{"compound": "(0001) hcp Co surface", "system": "13.9 Å slab", "method": "DFT-r2SCAN", "net magnetic moment [μB per atom]": 1.80}
{"compound": "LaYNiCu", "space_group": "Amm2, #38", "method": "MACE-MPA-0 (machine-learned potential)", "bulk modulus [GPa]": 53}
{"compound": "Ti4AlSiC2", "space_group": "P-6m2, #187", "method": "DFT-PBEsol", "bulk modulus [GPa]": 159}
{"compound": "(111) Tl2PtCl6 surface", "space_group": "Fm-3m, #225", "system": "5.6 Å slab", "method": "DFT-HSE06", "calculated smallest direct gap [eV]": 3.220}
{"compound": "SrPtAu11", "space_group": "P-1, #2", "system": "neutral gold-site vacancy (site 7 of 7), supercell size: 26 atoms", "method": "DFT-HSE06", "density of states within about 0.4 eV of the Fermi level [states/eV per atom]": 0.231}
{"compound": "RuCo2NiAl4", "space_group": "P4/mmm, #123", "method": "DFT-PBEsol", "volume [Å³ per atom]": 11.9}
{"compound": "SrPbCuO2F2", "space_group": "Cmcm, #63", "method": "DFT-r2SCAN", "formation energy [eV per atom]": -2.23}
{"compound": "RbAgSe3", "space_group": "C2/c, #15", "system": "antimony on the selenium site (4-fold site), 1 out of 18", "method": "DFT-r2SCAN", "lattice constant a [Å]": 6.658, "lattice constant b [Å]": 12.21, "lattice constant c [Å]": 7.891, "mean distance from the doped site to its 2 nearest neighbours [Å]": 2.586, "change in volume per atom [%]": 1.263}
{"compound": "NbSn3S8", "space_group": "C2/m, #12", "method": "HSE06+D3(BJ)", "remark": "doubtful: it includes the strain energy of another functional's geometry", "formation energy [eV per atom]": -0.70}
{"compound": "(10-10) ScS surface", "space_group": "P63/mmc, #194", "system": "12.3 Å slab", "method": "DFT-PBEsol", "density of states within about 0.2 eV of the Fermi level [states/eV per atom]": 0.633}
{"compound": "Ca2Fe2Ge2N", "space_group": "C2/m", "system": "O substituting for N, 1 in 4", "method": "DFT-r2SCAN", "substitution energy [eV]": -3.65}
{"compound": "(110) TaNb2Mo3 surface", "space_group": "P4/mmm, #123", "system": "9.0 Å slab", "method": "v2-sregTM", "work function [eV]": 4.57}